First-principles data

At the DFT-PBEsol level, trigonal AlB2P2As (P3m1) shows an elastic constant C33 of 278.8 GPa and an elastic constant C44 of 31.41 GPa.
At the r²SCAN+rVV10 level, a cubic cobalt(111) slab (Fd-3m) (13.2 Å thick layer) (remark: doubtful: it includes the strain energy of another functional's geometry) shows a surface energy of 3.01 J/m2. In the lab, Co (Fm-3m) shows a mean surface energy of 1.95 J/m² (solid-vapour, near melting point).
According to DFT (LDA), a hcp copper(0001) slab (12.5 Å thick layer) has a work function of 5.25 eV. In the lab, Cu (Fm-3m) shows a work function of 4.4 eV (solid, thermionic emission).
According to BLYP, orthorhombic TaTiSi4 (Amm2) (remark: doubtful: it includes the strain energy of another functional's geometry) has an energy of formation of -0.08 eV/atom.